trigonal SnGd2S2I4 (P-3m1) by r²SCAN+rVV10 => magnetization M 0.00 μB/atom